| Formula | Space group | System | Method | Remark | Result |
|---|---|---|---|---|---|
| monoclinic HfO2 | P21/c | interstitial Ti, net spin 1 μB at charge +3 and 0 μB at charge +2 | HISS | the spin is unsure; a lower electronic state was found; the host also self-traps holes; such values missed their lab check | emission FWHM at 0 K for hole capture in charge state +2 0.49 eV |
| β-Si3N4 | - | Ti_i defect, total magnetic moment 2 μB for q = 0 and 1 μB for q = -1, metastable configuration at q = -1 | HISS | one charge is never the lowest (negative U); such values missed their lab check | emission FWHM at 0 K for hole capture in charge state -1 0.51 eV |